* Ta₄MoSe₁₀ [Cm, no. 8], bismuth substitutional on tantalum (site 3 of 4), 1 out of 12: rev-vdW-DF2 DOS near E_F (about ±0.4 eV) 0.509 states/eV per atom
* PuO [R3̄m, no. 166], neutral vacant oxygen site, 28-site supercell: DFT (PBEsol) (remark: doubtful) DOS near E_F (about ±0.4 eV) 1.844 states/eV per atom
* Mg₆InSn [P4/mmm, no. 123], thallium substitutional on indium, 1 out of 8: DFT (r2SCAN) (remark: doubtful) DOS near E_F (about ±0.4 eV) 0.423 states/eV per atom
* Ba2La4As3N2 [I4/mmm], neutral As vacancy (8-fold site), 33-atom cell: DFT (r2SCAN) DOS near E_F (about ±0.4 eV) 0.329 states/eV per atom
* Ta₄V₂C₃ [P3m1, no. 156], manganese substitutional on tantalum (site 3 of 4), 1 out of 16: HISS DOS near E_F (about ±0.4 eV) 0.254 states/eV per atom, degree of spin polarisation around E_F 13.03 %, largest local spin magnetic moment μ_spin 3.638 μB
* Pd₇AlGe₂ [I4/mmm, no. 139], arsenic substitutional on germanium, 1 out of 6: SG4 DOS near E_F (about ±0.4 eV) 0.325 states/eV per atom
* MgMoRh₂ [P4/mmm, no. 123], neutral rhodium antisite on the molybdenum site, 32-site supercell: HISS DOS near E_F (about ±0.4 eV) 0.449 states/eV per atom
* C2Sn5Pb [Pmm2]: DFT (r2SCAN) DOS near E_F (about ±0.4 eV) 0.358 states/eV per atom
* BaAuAl6 [P4/mmm], neutral Al vacancy (9-fold site), 32-atom cell: DFT (r2SCAN) DOS near E_F (about ±0.4 eV) 0.271 states/eV per atom
* D019 Ti3In [P63/mmc], Cu substituting for In, 25% Cu: OFR2 DOS near E_F (about ±0.4 eV) 1.345 states/eV per atom
* La5As4Sb [Immm], Ge substituting for As (site 1 of 2), 1 in 12: hybrid DFT (HSE06) DOS near E_F (about ±0.4 eV) 0.273 states/eV per atom
* Y₁₀Ga₃Bi₃ [P6̄2m, no. 189], neutral vacant yttrium site (next to 2 Bi, 3 Ga and 10 Y), 32-site supercell: BEEF-vdW DOS near E_F (about ±0.4 eV) 0.906 states/eV per atom